crystal & space group & theory & remark & excess enthalpy over a mechanical mixture of P4mm RbKCa$_2$Sb$_2$ and P4mm RbKSr$_2$Sb$_2$ [meV per atom] \\
\hline
ordered Rb$_{0.5}$K$_{0.5}$Sr$_{0.75}$Ca$_{0.25}$Sb & Fmm2 & HSE06 hybrid DFT & doubtful: it includes the strain energy of another functional's geometry & 2.097 \\